DFT results

| Crystal | Case | Method | R(Cl-Ge) in the transition-state geometry, new bond [Å] | R(B-Ge) in the transition-state geometry, new bond [Å] | R(B-Cl) in the transition-state geometry, bond broken [Å] | Lower bound on the magnitude of the imaginary frequency at the transition state [1/cm] |
|---|---|---|---|---|---|---|
| otherwise adsorbate-free Ge(001)-(2×1) | reaction BCl2* → BCl* + Cl* (decomposition of an adsorbed fragment; the group's Cl moves to a surface Ge atom that is three or more bonds from its site, and its B atom bonds to a surface Ge atom that is bonded to its site) at neighbouring atoms of two dimers in one row (Ge-BCl2 and Ge-Cl), cell cross-section 2.56 nm² parallel to the surface | r2SCAN+rVV10 | 2.36 | 2.00 | 2.38 | 185 |